DFT results

[RPBE//r2SCAN+rVV10] bare Cu(111), reaction SiH3(NSi2H6) → SiH3* + NSi2H6*, 0.88 nm² cell (remark: r2SCAN+rVV10 missed its lab check on barriers): activation barrier from the adsorbed state = 1.01 eV, apparent activation energy relative to the separated reactants = 2.05 eV
[transition-state theory on rev-vdW-DF2//r2SCAN+rVV10] pristine Ru(0001), reaction Hf(NO3)4 → HfN4O12* (with its ring open) at a full inhibitor layer of butanethiol (bound by BuSH → C4H9S* + ½ H2; 5.7 per nm²), 1.57 nm² cell, gas at 10 Pa (remark: not checked against measurements; an unconfirmed saddle; the adsorbed precursor is ionized, so this holds only at about one per cell; the inhibitors move aside, over an unknown barrier; with estimated vibrations): kB T² d ln k/dT for the reaction from the adsorbed state at 250 °C = 3.00 eV, log10 of the surface reaction rate constant relative to the adsorbed state, k in s⁻¹, T = 250 °C = -16.9
[LAK on r2SCAN geometries] low-density a-InGaZnO4 (ρ = 4.75 g/cm³), O atom (bonded to 1 In, 1 Ga and 1 Zn at 1.82 to 2.17 Å), defect-free, quenched sample 5 (remark: such values missed their lab check; a learned potential made the glass): C_Q (e²qQ/h) of ¹⁷O = 3.61 MHz
[DD-PBE0] O vacancy occupied by a single H atom in amorphous In-Ga-Zn-O (In:Ga:Zn = 2:3:1), mean over sites (remark: a learned potential made the glass; not checked against measurements): reaction energy (eV/H) for vacancy filling from gaseous H2, empty q = 0, filled q = +1, Fermi level pinned at the CBM, negative = favorable = 0.16 eV, reaction energy (eV/H) for vacancy filling from gaseous H2, empty q = +2, filled q = +1, Fermi level pinned at the CBM, negative = favorable = -0.85 eV